Simulation summary

Q: What does r2SCAN with half a core hole give for an O atom (neighbours Ga at 1.91 Å (which has 5 O), Zn at 2.01 Å (4 O), Zn at 2.03 Å (4 O), Zn at 2.19 Å (5 O)) in amorphous InGaZnO4 of low density (5.53 g/cm³) (defect-free, quenched sample 5, 1 eV broadening, energy scale calibrated to ZnO's measured peak) (remark: such values missed their lab check; a learned potential made the glass)?
A: The 5th peak energy in O K-XANES (of 5 peaks) is 547.1 eV.

Task: estimate the r2SCAN+rVV10 result for an unsupported 6-cation-layer HfO2 (-111) slab cleaved from the monoclinic P21/c phase (2 H2O adsorbed on each surface per 44 Å² cell) (remark: not checked against measurements).
Answer: ECoN in cation layer 1 from the surface (mean of both sides) 6.5, ECoN in cation layer 2 from the surface (mean of both sides) 6.8 and ECoN in cation layer 3 from the surface (mean of both sides) 6.7

Q: What does RPBE//r2SCAN+rVV10 give for the removal of one surface atom as CoI(g) on Si–Co–Si-terminated CoSi2(111) dosed from the pristine state to 3.6 adsorbed I per nm² (1.10 nm² surface cell) (remark: not checked against measurements; an upper bound)?
A: The minimum removal energy over the sites sampled, any ligands coming from the surface is 5.05 eV.

Task: estimate the rev-vdW-DF2 result for solid C9H27Ge3P (SMILES [CH3][Ge]([CH3])([CH3])[P]([Ge]([CH3])([CH3])[CH3])[Ge]([CH3])([CH3])[CH3]) (hypothetical molecular crystal built by substitution into the Si analogue's structure, P21/c, 4 f.u. per primitive cell) (remark: this method missed its lab check on differences between like compounds; this functional's sublimation energies depend on the pseudopotentials).
Answer: latent heat of sublimation at 298 K 88.5 kJ mol⁻¹

Task: estimate the PBEsol ΔSCF on r2SCAN+rVV10 geometries result for a C atom (in a molecule with no bond to the surface; bonded to 2 H, C and As; one of 3 alike) of intact adsorbed AsEt3 on α-cristobalite SiO2(101) surface with 4.9 single silanol groups per nm² (at a coverage of 0.61/nm²) (remark: not checked against measurements).
Answer: core-level C 1s binding-energy shift (relative to C bonded to 2 H, C and As in gaseous AsEt3) -0.03 eV

Task: estimate the r2SCAN ΔSCF on r2SCAN+rVV10 geometries result for a surface O atom (bonded to H and 3 La, and to Hf of the adsorbate; donating an H bond to O; 0.1 Å below the adsorbate-free surface's top heavy atom) beside the adsorbed product of the step O-Hf(NMe2)3* + H2O → O-Hf(NMe2)2(OH)* + HNMe2 (earlier: Hf(NMe2)4 binds at O-H and loses NMe2 as HNMe2) on hydroxylated hexagonal La2O3(0001), with 10.0 OH per nm² (coverage 0.83 per nm²) (remark: its lab check passed, but had no case like this; one of several forms of this termination; the surface is metastable, as it has a lower form; the substrate's O line converged slowly; the product may have lower forms).
Answer: initial-state term of ΔEB(O 1s) relative to the substrate line 0.95 eV

Q: What does HISS give for B on C's site with added H near the interface of SiO2 on the polar faces of 4H-SiC (3.8 Å into the 4H-SiC from interface 1, the Si face, (0001), of 4H-SiC against SiO2) (remark: one site in one model; not checked against measurements)?
A: The binding energy Eb referenced to an isolated H atom, positive for a bound state, with the defect charge unchanged at 0 is 2.83 eV, the binding energy Eb referenced to an isolated H atom, positive for a bound state, with the defect charge unchanged at -1 is -0.25 eV, the BE vs. free H atom (EF at 4H-SiC VB edge, positive = bound) is 2.66 eV and the hydrogen binding energy referenced to the isolated atom (Fermi energy at the center of the 4H-SiC bandgap, positive if favorable) is 1.84 eV.

Q: What does RPBE//rev-vdW-DF2 give for the reaction HCOOH* → HCO* + OH* on Mo(110) precovered with 2.3 (EtCp) per nm² (surface cell area 1.75 nm²) (remark: the clean surface's cell may differ in width)?
A: The transition-state energy relative to that on the clean surface, both referenced to the gas phase is 1.03 eV.

Task: estimate the r2SCAN+rVV10//rev-vdW-DF2 result for the splitting of adsorbed HfF3 into adsorbed HfF2 and one fluorine adatom on the silicon-terminated (210) face of HfSi (axis lengths b < c < a) (remark: this method puts whole depositions too far uphill).
Answer: ΔE of reaction with adsorbates at infinite separation 0.85 eV

Task: estimate the r2SCAN on HSE06 geometries result for Ca on Ga's site next to Mg on Ga's site in wurtzite GaN (space group P63mc) (charge 0, spin 1, about C1 symmetry, nucleus: Ga with 4 N at 1.92 to 1.96 Å, 4.02 Å from the atom with the most spin) (remark: the isotropic part lacks core polarization; in a test radical the isotropic part was over 25% off the all-electron value).
Answer: A_iso(⁶⁹Ga) -43.7 MHz and dipolar hyperfine coupling T(⁶⁹Ga) (A∥ = A_iso + 2T) 1.16 MHz

Task: estimate the optB88-vdW on rev-vdW-DF2 geometries result for an ordered monolayer of the thiol C11H24S (R-SH → RS* + ½ H2, R = undecyl) on Al(111) (clean surface) (grafting density 4.84 molecules/nm², 1 per simulation cell) (remark: not checked against measurements; a thicker slab binds a little more weakly).
Answer: reaction energy per molecule relative to the uncoated surface and gas-phase molecules (negative = favorable) -2.42 eV

Task: estimate the LDA result for a perovskite superlattice with BaTiO3 and BaSnO3 layered parallel to the (001) plane (1 and 1 cation planes in turn, stress-free, space group Amm2, pseudocubic axes a ≤ b, single domain at 0 K and fixed strain) (remark: the same calculation in r2SCAN+rVV10 missed its lab check).
Answer: average total (electronic + ionic) dielectric constant 27.7, static εr normal to the layers 27.7, static dielectric tensor component εaa 27.7, static dielectric tensor component εbb 27.7 and static permittivity εc 27.7

Q: What does DD-PBE0 on HSE06 geometries give for the (Ti_Zr + F_O) complex in baddeleyite (zirconium(IV) oxide) (charge -1, spin 1, on the O site with 3 Zr at a mean 2.09 Å, about C1 symmetry, nucleus: Zr with 7 O at 2.09 to 2.27 Å, 3.28 Å from the atom with the most spin) (remark: hardly checked against measurements for such a metal; the isotropic part is numerically unsure by about 3 MHz; the isotropic part lacks core polarization)?
A: The ⁹¹Zr isotropic hyperfine coupling constant is 1.86 MHz.

Q: What does HSE give for an H interstitial near where pseudomorphic In0.5Ga0.5As meets the (001) face of InP (in In0.5Ga0.5As, 3.1 Å from interface 1, +1 charge state attached to 1 As, -1 charge state attached to 1 Ga) (remark: one site in one model; this method missed its lab check)?
A: The isotropic 75As hyperfine splitting constant of the atom bearing the most spin density, in the 0 charge state is 395.2 MHz.

Q: What does HSE06-D3(BJ)//r2SCAN+rVV10 give for the ligand transfer F* + SiHCl(CH3)2 → H* + SiFCl(CH3)2, which hands H to a top Al atom (originally bonded to 2 O and 2 F) on fluorinated α-Al2O3(0001) with 10.2 F/nm² (1.37 nm² surface cell) (remark: not checked against measurements; the starting site has a lower form)?
A: The initial-state adsorption energy E_ads (negative values indicate binding) is -0.55 eV, the net reaction energy including product desorption, relative to the separated reactants is 0.27 eV, the reaction energy from the separated reactants to the adsorbed products, before desorption is -0.32 eV and the desorption energy of the product molecule is 0.59 eV.

Task: estimate the r²SCAN result for an O atom (bonded to 3 Ga; 3.50 Å from the defect) at interstitial H (charge +1; as a hydroxyl; nearest metals Ga at 2.4 Å, Ga at 2.8 Å, Ga at 2.8 Å, Zn at 2.8 Å and Ga at 2.9 Å) in amorphous In-Ga-Zn oxide (In:Ga:Zn = 1:2:1) (remark: not checked against measurements; a learned potential made the glass; includes a lasting rearrangement of the glass; without the cell's charged background, about 0.2 eV higher per unit of positive charge; with the core hole its sign may differ).
Answer: initial-state O 1s core-level binding energy shift relative to the O average in the defect-free film 0.36 eV and initial-state ΔBE(O 1s) vs. the same atom without the defect 0.12 eV

Task: estimate the r2SCAN+rVV10 result for polar orthorhombic (Pca21) ZrO2 with Al on 6.25% of the cation sites and Ta on 6.25% of the cation sites (clamped to the polar phase's (001) plane at +2% biaxial strain, in its own lowest orientation, one quasi-random Zr28Al2Ta2O64 cell).
Answer: average effective coordination number of Al 5.8, mean interatomic distance from Al to its bonded neighbors 1.964 Å, average effective coordination number of Zr 6.3, mean interatomic distance from Zr to its bonded neighbors 2.137 Å, average effective coordination number of Ta 6.0 and mean interatomic distance from Ta to its bonded neighbors 2.015 Å

Q: What does DLPNO-CCSD(T)/CBS//B3LYP-D4 plus ωB97M-V/SMD solvation give for the aqueous oxidation of the Si-H bond of SiF3-H by H2O2 with F⁻ (extra explicit H2O: 3, etchant: 1 M and preassociated, oxidation: multistep) (remark: this method missed its lab check; no saddle was found, so a constrained structure stands in for it)?
A: The ΔG‡(TS1) vs. separated reactants (Si–O formation, 25 °C) is 27.3 kJ mol⁻¹.

Task: estimate the rev-vdW-DF2 result for the band of the antisymmetric C-H stretch of CH3 bonded to Ir (2 modes per cell) at the reacting site before the step Me* → CH2* + H* (earlier: Me is adsorbed alone) on bare (111)-oriented Ir (cell area 1.0 nm²).
Answer: average length of the bonds undergoing the stretching vibration 1.100 Å

Q: What does r²SCAN give for BeSe (beryllium selenide) (space group F-43m) (fully relaxed (111)[1-10] shear deformation)?
A: The stored elastic energy under 21% shear deformation is 103.2 meV/atom, the stored elastic energy under 24.5% shear deformation is 136.5 meV/atom, the stored elastic energy under 28% shear deformation is 172.9 meV/atom, the stored elastic energy under 31.5% shear deformation is 211.5 meV/atom, the stored elastic energy under 35% shear deformation is 251.5 meV/atom and the stored elastic energy under 36.8% shear deformation is 272.4 meV/atom.

Task: estimate the r²SCAN result for N substituting for O near the a-HfO2/a-In3GaZn2O8 interface (z = 0.5 Å into amorphous In3GaZn2O8, with z = 0 at interface 1) (remark: one site in one model; a metastable level in HSE06; the glass itself may hold the carrier; includes a wider rearrangement of the stack; the same calculation in HSE06 missed its lab check).
Answer: (+3/+2) charge transition level above the a-In3GaZn2O8 VBM 0.89 eV and (+2/+1) charge transition level above the a-In3GaZn2O8 VBM 0.67 eV

Task: estimate the PBEsol on HSE06 geometries result for Mo_Si in 4H-carborundum (4H polytype, charge +1, spin 1/2, on the quasi-cubic site of Si, about Cs symmetry, nucleus: C with 3 Si at 1.88 to 1.91 Å and 1 Mo at 1.98 Å, 1.98 Å from the atom with the most spin, mean of 2 alike) (remark: a mean over unlike nuclei or directions).
Answer: carbon-13 contact hyperfine coupling -10.1 MHz, ¹³C anisotropic hyperfine parameter b (A∥ = a + 2b) 1.96 MHz and local spin population from Voronoi analysis 0.026 electrons

Task: estimate the r²SCAN result for chlorine trapped by the silicon vacancy in Ni2Si (dinickel silicide) (space group Pnma) (Cl neighboring 9 Ni, incl. Si vacancy formation, μ_Cl from Cl2(g), μ_Si from pure Si) (remark: not checked against measurements).
Answer: energy of solution ΔE_sol (ZPE not included) 3.75 eV and dissolution energy including zero-point vibrational energy 3.76 eV

Q: What does HISS give for a Si dangling bond backed by two O and one Si near the SiO2/Si(111) interface (1.4 Å into the amorphous SiO2 from interface 1, total charge 0, reaction: Si• + HF → Si-F + H) (remark: one path at one site in one model; the released atom ends up bonded, not free; not checked against measurements)?
A: The EIS relative to neutral DB + HF(g) is -0.06 eV and the energy at the top of the minimum-energy path relative to the unreacted neutral dangling bond and isolated HF is 0.18 eV.